Calculated properties

Calculations on Ag6Cu (R-3, no. 148) with r2SCAN+SOC yield a density of states within about 0.2 eV of the Fermi energy of 0.256 states/eV per atom.

With DFT-PBEsol, we obtain for USbS (P4/nmm, no. 129) a net spin moment of 0.84 μB per atom.

Calculations on Ru3Pd3Al5Sn (Cmm2, no. 35) (+0.5% biaxial strain in the (001) plane) with MACE-MPA-0 (machine-learned potential) yield an E_strain of 0.630 meV per atom and an average in-plane stress (tensile positive) of 1.386 GPa.

Calculations on V2Al (Cmcm, no. 63) with DFT-PBEsol yield a density of states within about 0.2 eV of the Fermi energy of 0.891 states/eV per atom, a Hill shear modulus of 64.98 GPa, an isotropic Young's modulus in the Voigt–Reuss–Hill (VRH) scheme of 172.5 GPa, a relative total energy (I4/mmm phase taken as zero) of 40.01 meV per atom, a VRH Poisson's ratio of 0.327 and a polycrystalline longitudinal sound velocity of 6.945 km/s.

Calculations on Ag4HF3 (Pm-3m) with GW (G0W0@r2SCAN) yield a calculated direct band gap of 1.841 eV.

With WC, we obtain for SrLa2Ag3Au3 (P-62m) (on the lattice of SrLa2Cu3Ag3) a calculated VBM–CBM gap of 0.00 eV.

Calculations on Ni8N (Fm-3m, no. 225) with DFT-PBEsol yield a lowest optical phonon frequency at Γ (imaginary shown as negative) of 111.5 1/cm.

With DFT-HSE06, we obtain for MgPb4SSe4 (I4/m, no. 87) (+0.5% biaxial strain in the (001) plane) a cell parameter a of 9.500 Å, a lattice parameter c of 6.084 Å, a volumetric mass density of 7.264 g/cc, an average nearest-neighbor distance ⟨d_NN⟩ of 2.831 Å, a minimum first-shell distance around S of 2.913 Å and a maximum distance from S to its first-shell neighbors of 3.042 Å.

Calculations on MgLaAgGa2 (I-4m2, no. 119) (on the lattice of MgLaAgSi2) with r2SCAN-L yield a density of states within about 0.2 eV of the Fermi energy of 0.435 states/eV per atom.

Calculations on Pb5Sn2Te7 (Immm) (Immm order with 43% unlike pairs) with DFT-PBEsol yield a calculated VBM–CBM gap of 0.30 eV.

Calculations on U3Si2Ge2 (I4/mmm, no. 139) with MACE-MPA-0 (machine-learned potential) yield a volume of 19.9 Å^3/atom.

Calculations on a 2D slab of SnSeTe (+2% biaxial strain in its plane) with r2SCAN+rVV10 yield an electron affinity χ of 5.69 eV.